Simulation summary

crystal & space group & system & method & remark & result \\
\hline
orthorhombic caesium metavanadate & Pbcm & at 300 kelvin & DFT-r2SCAN & - & four phonon percent of heat carrying phonons scattering 12; tunnelling percent of conductivity 13 \\
orthorhombic K4Au2SbP & Amm2 & Au-197 Mossbauer data & r2SCAN+rVV10 & - & quadrupole splitting (Au) -5.58 mm/s; field gradient Vzz (Au) -52.6 ×10²¹ V/m²; field gradient's asymmetry (Au) 0.07 \\
tetragonal TiMnRuSn & I-4m2 & - & DFT-r2SCAN & - & fastest magnon speed 42 km/s \\
monoclinic Sr2Ag3Au & Cm & Au-197 Mossbauer data & DFT-r2SCAN & - & quadrupole splitting (Au) 1.74 mm/s; field gradient Vzz (Au) 16.2 ×10²¹ V/m²; field gradient's asymmetry (Au) 0.28 \\
ScFeGe & P-62m & - & r2SCAN with spin–orbit coupling & - & orbital moments (spins along [120], Fe) 0.063 μB; orbital moments (spins along a, Fe) 0.061 μB \\
Cmc2_1 Si2N2O(010)/I-42d SiO2(101) interface & - & - & r2SCAN+rVV10 & - & work of separation 3.04 J/m²; interface dipole -0.49 eV \\
triclinic Hf7ZrO16 & P-1 & substitutional N impurity at the O site (N(O)), 2i site, fractional coordinates 0.39, 0.85, 0.98, growth regime where this defect forms most readily & r2SCAN with HSE06 band edges & further charges may be stable & formation energy with Fermi level in mid gap 1.19 eV \\
RhAuBi4 & C2/c & - & r2SCAN+rVV10 & - & field gradient's asymmetry (Rh) 0.17; field gradient Vzz (Au) -16.2 ×10²¹ V/m²; field gradient's asymmetry (Au) 0.88; quadrupole coupling size (Au) 214 MHz; highest NQR line (Au) 120 MHz \\